First-principles data

1. monoclinic Cu2Te (C2/m), neutral Te_Cu (11-fold site), Cu-rich limit, 24-atom supercell: SG4 (remark: doubtful: it includes the strain energy of another functional's geometry) ΔEf 1.8 eV